Computed values

crystal  space group  case  theory  remark  result
PdNiAuAg  Cm  -  PBE  doubtful  density of states within about 0.4 eV of the Fermi level 0.922 states/eV per atom; spin polarisation near the Fermi level -43.29 %
SiGeN2O  P21  (100) surface, 4.8 Å film  HSE06@PBE  -  computed band gap 4.0 eV
ordered GaSe$_{0.5}$S$_{0.5}$  R3m, rhombohedral  freestanding sheet, 1 monolayer  LDA  doubtful  electron affinity 4.2 eV
CsAlBr$_{4}$(001) surface  Pnma, orthorhombic  thickness t = 10.3 Å  PBE  -  electron affinity 2.7 eV
Ti$_{3}$Pb  P6$_{3}$/mmc, hexagonal  ε$_{biaxial}$ = +1.2%, strain plane (0001)  LDA  -  density of states within about 0.4 eV of the Fermi level 1.262 states/eV per atom
Zn$_{3}$Al$_{2}$N$_{4}$  C2/c, monoclinic  -  PBEsol  -  volume 14 Å³/atom
SnGe2SeTe2  P3m1  -  LAK  doubtful: it includes the strain energy of another functional's geometry  formation energy -0.1 eV/atom
LiMg$_{2}$Ga  Fm-3m, cubic  neutral antisite Li on the Ga sublattice, simulation box of 32 atoms  r2SCAN+rVV10  -  density of states within about 0.4 eV of the Fermi level 0.203 states/eV per atom
rock-salt ScC  -  -  optB88-vdW  -  density of states within about 0.4 eV of the Fermi level 0.721 states/eV per atom
ordered Hf$_{0.5}$Zr$_{0.5}$O$_{2}$(001) surface  P2$_{1}$, monoclinic  thickness t = 10.4 Å  WC  -  ionization potential 4.3 eV
2H-CuAlO2  P63/mmc  (11-20) surface, 5.7 Å film  PBEsol  -  mean distance to the nearest neighbour 1.809 Å; distance between the film's outermost nuclei 4.424 Å; shortest distance between two atoms 1.766 Å
GePbCSn  P3m1  (11-20) surface, 4.0 Å film  LDA  -  ionization potential 4.7 eV